DFT results

[r2SCAN+rVV10] hydroxylated α-Al2O3(0001), with 15.3 bridging OH per nm², reaction O-Zr(NMe2)3* + H2O → O-Zr(NMe2)2(OH)* + HNMe2 (co-reactant's ligand exchange; following O-H* + Zr(NMe2)4 → O-Zr(NMe2)3* + HNMe2; the grafted Zr is bonded to one O and two OH of the surface), 1.37 nm² cell: post-reaction bond distance R(Zr-O) of the newly formed bond = 1.97 angstrom, post-reaction bond distance R(H-O) of the newly formed bond = 0.96 angstrom